Relaxed structures from a DFT study of interstitial Si at the 90° Shockley partial in Si (Fd-3m)

They can include metastable forms and reference structures, such as a clean host or a free molecule. Learned potentials proposed many of the starting structures, and made any amorphous part.

The defect in the dipole's cell (Si577, charge +2, net moment 0.6 μB), relaxed in r2SCAN:
577
Lattice="18.8433 -18.9121 -0.0004 21.0148 18.9121 -0.0003 0 0 15.3992" pbc="T T T"
Si 16.457 -12.987 0.032
Si 23.081 -12.997 0.041
Si 18.672 -12.205 0.031
Si 25.254 -12.165 0.038
Si 11.922 -9.858 0.02
Si 7.477 -6.664 0.041
Si 9.705 -5.794 0.038
Si 30.717 3.309 0.032
Si 30.716 5.756 0.028
Si 32.944 6.651 0.029
Si 26.256 9.051 -0.001
Si 28.495 9.848 0.023
Si 15.157 12.195 0.003
Si 21.757 12.209 0.022
Si 17.341 13 0.013
Si 23.973 12.994 0.035
Si 17.249 15.352 0.046
Si 21.012 -16.155 0.085
Si 16.565 -15.346 0.065
Si 9.696 -3.378 0.06
Si 5.074 -2.753 0.094
Si 37.956 -0.391 0.137
Si 35.362 2.771 0.061
Si 8.651 2.895 0.125
Si 4.347 3.563 0.092
Si 23.877 15.355 0.072
Si 19.426 16.163 0.063
Si 4.75 -0.397 0.245
Si 2.496 0.4 0.168
Si 35.694 0.417 0.153
Si 9.098 0.618 0.524
Si 30.786 -0.19 1.228
Si 11.363 0.629 1.423
Si 15.735 -0.397 1.697
Si 13.143 -3.477 1.822
Si 19.871 -3.548 1.847
Si 15.44 -2.744 1.824
Si 28.629 -0.601 1.797
Si 22.332 -0.389 1.819
Si 17.994 0.395 1.77
Si 24.562 0.414 1.814
Si 18.279 2.744 1.823
Si 11.777 2.911 1.782
Si 20.514 3.548 1.842
Si 13.99 3.599 1.804
Si 14.052 5.938 1.843
Si 21.936 -9.852 1.92
Si 15.286 -9.841 1.921
Si 28.517 -9.796 1.872
Si 17.517 -9.06 1.914
Si 24.131 -9.05 1.915
Si 10.81 -9.033 1.947
Si 30.729 -6.785 1.873
Si 17.544 -6.696 1.878
Si 24.135 -6.709 1.885
Si 13.079 -5.859 1.874
Si 19.773 -5.908 1.877
Si 26.34 -5.949 1.868
Si 32.879 -5.894 1.9
Si 26.372 -3.616 1.852
Si 32.796 -3.524 1.924
Si 28.589 -2.946 1.854
Si 22.1 -2.744 1.852
Si 24.938 2.752 1.86
Si 27.24 3.491 1.871
Si 20.629 5.908 1.871
Si 27.327 5.866 1.9
Si 29.593 6.609 1.945
Si 16.256 6.71 1.861
Si 22.862 6.697 1.884
Si 9.688 6.8 1.862
Si 29.61 9.02 1.946
Si 16.277 9.057 1.889
Si 22.899 9.061 1.913
Si 11.904 9.81 1.87
Si 25.131 9.842 1.926
Si 18.476 9.855 1.905
Si 18.441 12.211 1.935
Si 20.642 13.001 1.948
Si 17.699 -16.142 1.996
Si 19.899 -15.352 2.001
Si 13.085 -13.014 1.962
Si 19.785 -12.996 1.961
Si 15.316 -12.213 1.952
Si 21.983 -12.205 1.959
Si 10.824 -6.627 1.951
Si 6.322 -5.893 1.969
Si 6.251 -3.52 2.005
Si 34.978 -2.761 1.971
Si 8.47 -2.654 2.019
Si 31.94 2.69 2.037
Si 5.446 2.765 2.027
Si 34.188 3.527 1.984
Si 7.574 3.66 2.037
Si 7.509 5.991 1.969
Si 25.111 12.213 1.955
Si 20.539 15.358 1.983
Si 22.739 16.148 2.001
Si 1.421 -0.404 2.079
Si 34.647 -0.422 2.099
Si 39.027 0.41 2.059
Si 5.822 0.419 2.189
Si 8.097 -0.316 2.381
Si 32.439 0.412 2.598
Si 12.374 -0.307 3.418
Si 14.665 0.406 3.599
Si 12.022 -2.649 3.737
Si 19.047 -0.401 3.716
Si 25.582 -0.402 3.745
Si 21.288 0.411 3.748
Si 27.807 0.361 3.73
Si 14.995 2.751 3.722
Si 17.216 3.54 3.749
Si 10.775 3.759 3.732
Si 18.63 -9.845 3.844
Si 25.22 -9.828 3.844
Si 14.161 -9.053 3.841
Si 20.844 -9.056 3.84
Si 27.417 -9.053 3.8
Si 14.188 -6.671 3.805
Si 20.864 -6.697 3.808
Si 27.412 -6.734 3.793
Si 29.632 -6.058 3.79
Si 16.44 -5.906 3.798
Si 23.076 -5.899 3.807
Si 29.63 -3.754 3.785
Si 16.535 -3.542 3.759
Si 23.162 -3.544 3.781
Si 18.791 -2.754 3.768
Si 25.377 -2.757 3.776
Si 28.34 2.68 3.806
Si 21.59 2.761 3.773
Si 23.85 3.554 3.789
Si 17.322 5.899 3.781
Si 23.963 5.915 3.813
Si 10.78 6.064 3.775
Si 12.999 6.742 3.772
Si 19.538 6.697 3.798
Si 26.218 6.679 3.828
Si 13 9.062 3.793
Si 19.572 9.057 3.825
Si 21.788 9.846 3.84
Si 15.186 9.867 3.802
Si 15.147 12.214 3.82
Si 21.017 -16.154 3.931
Si 16.562 -15.348 3.913
Si 16.455 -12.989 3.881
Si 23.085 -12.994 3.89
Si 18.671 -12.205 3.879
Si 25.257 -12.161 3.887
Si 11.923 -9.854 3.871
Si 7.477 -6.662 3.888
Si 9.705 -5.792 3.887
Si 9.697 -3.377 3.909
Si 5.076 -2.754 3.94
Si 31.75 -2.85 3.922
Si 35.361 2.759 3.92
Si 30.693 3.381 3.927
Si 4.351 3.565 3.94
Si 30.703 5.797 3.893
Si 32.94 6.658 3.886
Si 26.253 9.057 3.851
Si 28.494 9.851 3.87
Si 21.759 12.207 3.868
Si 17.337 13.005 3.859
Si 23.975 12.991 3.883
Si 17.234 15.357 3.899
Si 23.879 15.352 3.917
Si 19.418 16.16 3.907
Si 37.958 -0.394 3.984
Si 2.508 0.402 4.001
Si 35.694 0.401 4.023
Si 8.651 2.895 3.974
Si 4.758 -0.397 4.085
Si 31.29 -0.598 4.433
Si 9.097 0.618 4.372
Si 11.361 0.629 5.272
Si 29.031 -0.605 5.422
Si 15.732 -0.396 5.556
Si 17.99 0.396 5.636
Si 11.776 2.911 5.632
Si 28.517 -9.799 5.721
Si 30.734 -6.788 5.718
Si 17.548 -6.693 5.728
Si 24.153 -6.697 5.733
Si 13.079 -5.855 5.724
Si 19.778 -5.904 5.728
Si 26.358 -5.928 5.715
Si 26.411 -3.591 5.696
Si 13.141 -3.475 5.673
Si 19.878 -3.544 5.699
Si 28.627 -2.9 5.685
Si 15.437 -2.742 5.677
Si 22.109 -2.74 5.705
Si 22.352 -0.386 5.68
Si 24.589 0.416 5.684
Si 18.278 2.746 5.677
Si 24.947 2.758 5.715
Si 20.513 3.55 5.702
Si 27.247 3.507 5.737
Si 13.989 3.599 5.654
Si 14.052 5.939 5.694
Si 20.628 5.91 5.725
Si 16.254 6.715 5.702
Si 22.861 6.698 5.742
Si 9.687 6.798 5.712
Si 16.275 9.064 5.724
Si 11.901 9.808 5.717
Si 18.477 9.853 5.75
Si 17.711 -16.14 5.839
Si 19.908 -15.347 5.846
Si 13.093 -13.013 5.811
Si 19.791 -12.991 5.808
Si 15.32 -12.208 5.8
Si 21.988 -12.199 5.807
Si 15.29 -9.837 5.77
Si 21.943 -9.845 5.769
Si 17.521 -9.056 5.764
Si 10.811 -9.025 5.798
Si 24.139 -9.04 5.764
Si 10.824 -6.622 5.801
Si 32.914 -5.977 5.771
Si 6.322 -5.892 5.818
Si 32.861 -3.647 5.811
Si 34.993 -2.759 5.836
Si 34.186 3.528 5.834
Si 27.326 5.879 5.758
Si 7.508 5.99 5.818
Si 29.587 6.641 5.805
Si 29.606 9.04 5.801
Si 22.899 9.062 5.766
Si 25.131 9.842 5.781
Si 18.443 12.207 5.777
Si 25.111 12.213 5.806
Si 20.644 12.998 5.793
Si 20.542 15.354 5.824
Si 22.742 16.146 5.844
Si 6.251 -3.52 5.853
Si 8.47 -2.654 5.868
Si 1.448 -0.403 5.913
Si 39.069 0.415 5.881
Si 31.959 2.664 5.86
Si 5.445 2.764 5.875
Si 7.573 3.659 5.886
Si 34.641 -0.411 5.977
Si 5.821 0.418 6.037
Si 8.096 -0.316 6.229
Si 32.358 0.329 6.211
Si 12.365 -0.306 7.269
Si 28.067 0.319 7.435
Si 25.759 -0.395 7.534
Si 14.653 0.407 7.45
Si 27.419 -9.05 7.649
Si 27.419 -6.731 7.639
Si 29.638 -6.054 7.634
Si 16.444 -5.901 7.648
Si 29.649 -3.75 7.615
Si 16.539 -3.538 7.608
Si 23.191 -3.529 7.626
Si 18.796 -2.75 7.618
Si 25.413 -2.736 7.614
Si 12.019 -2.648 7.588
Si 19.066 -0.398 7.575
Si 21.321 0.409 7.613
Si 28.402 2.669 7.635
Si 14.991 2.751 7.573
Si 21.601 2.76 7.628
Si 17.21 3.545 7.598
Si 23.863 3.548 7.649
Si 10.774 3.757 7.582
Si 17.319 5.903 7.627
Si 10.778 6.062 7.625
Si 12.996 6.743 7.623
Si 19.535 6.7 7.648
Si 12.998 9.065 7.644
Si 16.467 -12.979 7.727
Si 23.086 -12.993 7.739
Si 18.681 -12.197 7.727
Si 25.258 -12.159 7.736
Si 11.93 -9.843 7.72
Si 18.638 -9.837 7.692
Si 25.223 -9.826 7.693
Si 14.168 -9.045 7.69
Si 20.853 -9.047 7.689
Si 7.474 -6.656 7.741
Si 14.192 -6.665 7.654
Si 20.878 -6.688 7.656
Si 23.092 -5.886 7.653
Si 9.703 -5.79 7.738
Si 30.733 3.41 7.741
Si 30.721 5.817 7.731
Si 23.967 5.911 7.669
Si 26.221 6.675 7.69
Si 32.955 6.674 7.731
Si 19.571 9.058 7.674
Si 26.254 9.056 7.708
Si 15.199 9.831 7.661
Si 21.787 9.848 7.69
Si 28.491 9.86 7.726
Si 15.176 12.162 7.685
Si 21.759 12.208 7.716
Si 17.352 12.992 7.708
Si 23.975 12.993 7.733
Si 17.262 15.343 7.742
Si 21.018 -16.153 7.78
Si 16.582 -15.338 7.756
Si 9.694 -3.375 7.76
Si 31.789 -2.901 7.751
Si 5.077 -2.755 7.789
Si 38.032 -0.393 7.805
Si 35.81 0.421 7.811
Si 35.39 2.768 7.756
Si 8.648 2.894 7.824
Si 4.351 3.566 7.789
Si 23.88 15.353 7.765
Si 19.441 16.155 7.755
Si 4.759 -0.397 7.936
Si 2.511 0.403 7.85
Si 31.35 -0.628 8.12
Si 9.091 0.616 8.224
Si 11.355 0.627 9.124
Si 29.163 -0.609 9.271
Si 15.725 -0.395 9.4
Si 26.435 -3.577 9.538
Si 13.14 -3.474 9.522
Si 19.89 -3.537 9.543
Si 28.655 -2.886 9.52
Si 15.437 -2.741 9.525
Si 22.126 -2.734 9.545
Si 22.447 -0.389 9.518
Si 17.98 0.401 9.476
Si 24.74 0.391 9.511
Si 18.274 2.751 9.524
Si 11.773 2.909 9.483
Si 13.986 3.599 9.505
Si 20.51 3.554 9.547
Si 14.05 5.937 9.544
Si 15.337 -12.193 9.647
Si 15.299 -9.826 9.618
Si 21.947 -9.841 9.618
Si 28.517 -9.798 9.57
Si 10.814 -9.023 9.646
Si 17.529 -9.048 9.612
Si 24.143 -9.035 9.613
Si 30.732 -6.778 9.571
Si 17.555 -6.686 9.576
Si 24.162 -6.69 9.581
Si 32.926 -6.004 9.614
Si 13.079 -5.854 9.574
Si 19.786 -5.898 9.575
Si 26.369 -5.917 9.56
Si 32.881 -3.681 9.642
Si 24.986 2.743 9.563
Si 27.29 3.464 9.58
Si 20.625 5.913 9.574
Si 27.346 5.852 9.606
Si 29.597 6.64 9.648
Si 16.257 6.701 9.558
Si 22.858 6.702 9.591
Si 9.686 6.798 9.561
Si 16.283 9.043 9.584
Si 29.609 9.04 9.649
Si 22.897 9.065 9.616
Si 11.899 9.816 9.569
Si 18.48 9.848 9.602
Si 25.129 9.846 9.632
Si 18.452 12.201 9.629
Si 20.65 12.997 9.646
Si 17.715 -16.137 9.689
Si 19.911 -15.345 9.698
Si 13.114 -12.992 9.655
Si 19.794 -12.989 9.659
Si 21.991 -12.196 9.658
Si 10.824 -6.621 9.651
Si 6.32 -5.891 9.673
Si 6.248 -3.519 9.707
Si 35.012 -2.773 9.667
Si 8.467 -2.653 9.72
Si 34.801 -0.408 9.739
Si 32.602 0.402 9.709
Si 39.082 0.419 9.733
Si 32.006 2.705 9.656
Si 5.443 2.764 9.727
Si 34.222 3.556 9.671
Si 7.571 3.658 9.736
Si 7.508 5.99 9.668
Si 25.108 12.216 9.658
Si 20.553 15.353 9.677
Si 22.75 16.148 9.696
Si 1.456 -0.4 9.768
Si 5.813 0.417 9.892
Si 8.09 -0.316 10.083
Si 12.365 -0.307 11.12
Si 14.655 0.407 11.299
Si 12.019 -2.649 11.439
Si 19.068 -0.398 11.399
Si 25.863 -0.411 11.422
Si 28.265 0.276 11.357
Si 21.323 0.408 11.416
Si 14.991 2.751 11.423
Si 10.773 3.757 11.432
Si 18.638 -9.836 11.542
Si 25.225 -9.822 11.542
Si 14.171 -9.043 11.539
Si 20.852 -9.047 11.538
Si 27.423 -9.042 11.497
Si 14.194 -6.664 11.503
Si 20.878 -6.687 11.503
Si 27.423 -6.719 11.488
Si 29.642 -6.019 11.488
Si 16.446 -5.901 11.495
Si 23.092 -5.887 11.5
Si 29.644 -3.703 11.477
Si 16.541 -3.538 11.455
Si 23.192 -3.528 11.469
Si 18.799 -2.75 11.46
Si 25.417 -2.741 11.457
Si 31.677 -0.55 11.542
Si 28.449 2.65 11.499
Si 21.603 2.759 11.466
Si 17.211 3.544 11.451
Si 23.867 3.545 11.478
Si 17.319 5.902 11.486
Si 23.97 5.908 11.509
Si 10.777 6.062 11.475
Si 12.995 6.743 11.473
Si 19.534 6.7 11.501
Si 26.226 6.669 11.525
Si 12.997 9.064 11.493
Si 19.57 9.058 11.529
Si 15.201 9.821 11.513
Si 21.786 9.849 11.543
Si 15.181 12.149 11.532
Si 21.015 -16.152 11.634
Si 16.582 -15.337 11.609
Si 16.468 -12.978 11.578
Si 23.086 -12.992 11.59
Si 18.682 -12.196 11.578
Si 25.259 -12.157 11.586
Si 11.933 -9.84 11.568
Si 7.475 -6.661 11.593
Si 9.703 -5.792 11.589
Si 9.693 -3.377 11.61
Si 31.809 -2.881 11.551
Si 5.075 -2.753 11.644
Si 35.388 2.773 11.605
Si 30.762 3.404 11.565
Si 4.35 3.566 11.642
Si 30.736 5.811 11.567
Si 32.964 6.678 11.576
Si 26.256 9.051 11.552
Si 28.494 9.851 11.577
Si 21.758 12.21 11.572
Si 17.354 12.989 11.556
Si 23.973 12.995 11.586
Si 17.269 15.34 11.582
Si 23.878 15.355 11.622
Si 19.444 16.157 11.604
Si 38.036 -0.389 11.658
Si 2.499 0.402 11.716
Si 35.817 0.425 11.663
Si 8.648 2.894 11.675
Si 4.751 -0.396 11.795
Si 9.091 0.617 12.075
Si 11.356 0.628 12.975
Si 15.734 -0.397 13.245
Si 22.393 -0.389 13.333
Si 17.993 0.396 13.316
Si 24.655 0.398 13.298
Si 11.774 2.91 13.333
Si 28.515 -9.797 13.419
Si 30.725 -6.777 13.417
Si 17.552 -6.689 13.425
Si 24.134 -6.716 13.432
Si 26.335 -5.961 13.414
Si 13.079 -5.857 13.423
Si 19.783 -5.901 13.423
Si 26.352 -3.635 13.394
Si 13.142 -3.477 13.371
Si 19.886 -3.541 13.389
Si 28.552 -2.975 13.399
Si 15.439 -2.743 13.373
Si 22.12 -2.739 13.389
Si 28.939 -0.69 13.431
Si 32.619 0.43 13.386
Si 18.279 2.746 13.372
Si 24.968 2.742 13.398
Si 20.514 3.549 13.39
Si 27.274 3.47 13.406
Si 13.987 3.599 13.354
Si 14.05 5.938 13.394
Si 20.628 5.909 13.422
Si 27.341 5.852 13.444
Si 16.254 6.71 13.415
Si 22.861 6.698 13.435
Si 9.685 6.799 13.411
Si 16.277 9.056 13.447
Si 11.897 9.816 13.416
Si 17.703 -16.141 13.545
Si 13.108 -12.991 13.506
Si 19.786 -12.996 13.511
Si 15.333 -12.196 13.499
Si 21.983 -12.206 13.509
Si 21.935 -9.854 13.469
Si 15.296 -9.829 13.468
Si 17.526 -9.051 13.462
Si 24.129 -9.055 13.463
Si 10.813 -9.03 13.496
Si 10.824 -6.625 13.501
Si 32.921 -6.01 13.452
Si 6.321 -5.892 13.522
Si 32.886 -3.686 13.454
Si 35.014 -2.784 13.508
Si 31.994 2.708 13.497
Si 34.214 3.558 13.522
Si 7.507 5.99 13.518
Si 29.602 6.61 13.494
Si 29.612 9.021 13.5
Si 22.899 9.062 13.464
Si 25.131 9.843 13.478
Si 18.477 9.853 13.456
Si 18.445 12.207 13.486
Si 25.11 12.214 13.507
Si 20.644 13.001 13.5
Si 20.542 15.358 13.534
Si 19.902 -15.351 13.551
Si 6.249 -3.519 13.557
Si 8.468 -2.653 13.571
Si 1.43 -0.401 13.635
Si 34.784 -0.428 13.576
Si 39.041 0.412 13.612
Si 5.443 2.765 13.578
Si 7.572 3.659 13.587
Si 22.742 16.149 13.552
Si 5.815 0.418 13.744
Si 8.092 -0.316 13.934
Si 31.046 -0.757 14.493
Si 12.371 -0.307 14.967
Si 14.662 0.405 15.146
Si 19.065 -0.401 15.249
Si 27.797 0.314 15.226
Si 27.412 -9.061 15.35
Si 27.399 -6.744 15.342
Si 29.62 -6.076 15.35
Si 16.442 -5.906 15.345
Si 29.586 -3.774 15.325
Si 16.539 -3.542 15.304
Si 23.156 -3.547 15.329
Si 31.717 -2.9 15.306
Si 18.798 -2.754 15.31
Si 25.368 -2.766 15.32
Si 12.022 -2.649 15.287
Si 25.57 -0.411 15.274
Si 21.317 0.407 15.265
Si 28.345 2.635 15.348
Si 14.994 2.75 15.271
Si 21.599 2.758 15.314
Si 17.215 3.541 15.298
Si 23.86 3.544 15.323
Si 10.775 3.76 15.282
Si 17.321 5.899 15.334
Si 10.779 6.065 15.324
Si 12.997 6.746 15.322
Si 19.536 6.698 15.348
Si 12.997 9.067 15.341
Si 18.63 -9.845 15.393
Si 25.215 -9.833 15.394
Si 14.162 -9.055 15.39
Si 20.843 -9.057 15.389
Si 14.189 -6.673 15.353
Si 20.863 -6.699 15.356
Si 23.073 -5.902 15.353
Si 23.969 5.907 15.356
Si 26.224 6.67 15.369
Si 19.571 9.058 15.378
Si 21.787 9.848 15.391
Si 15.19 9.853 15.373
